Calculated properties

| Compound | Case | Theory | Remark | Bader charge of the attacked Ge [e] | Bader charge of the leaving Se [e] | Bader charge of the molecule's attacking H [e] | Bader charge of the transferred H [e] |
|---|---|---|---|---|---|---|---|
| non-crystalline GeSe₂ | reaction Ge-Se + H2 → Ge-H + H-Se of one molecule with one Ge-Se bond, in the product structure for one 2.56 Å bond of the attacked GeSe2 unit, selected for low transition-state energy, the leaving Se bridging 2 Ge at an angle of 111° | r2SCAN+rVV10 | a learned potential made the glass; other bonds change too | 0.68 | -0.16 | -0.37 | -0.02 |